First-principles data

ordered Ga0.2Al0.8N (100) surface [I-4], 7.0 Å thick film / PBEsol+D3(BJ) (remark: doubtful: it includes the strain energy of another functional's geometry) / specific surface energy 4.73 J m⁻²
GaVO2 (11-20) surface [R-3m], 8.3 Å thick film / r2SCAN+rVV10 / specific surface energy 1.19 J m⁻²
Cu3ScY2 (101) surface [P4/mmm], 12.7 Å thick film / DFT-PBEsol / specific surface energy 1.59 J m⁻²
CuLuAs2 (100) surface [P4/nmm], 7.6 Å thick film / DFT-r2SCAN / specific surface energy 1.19 J m⁻²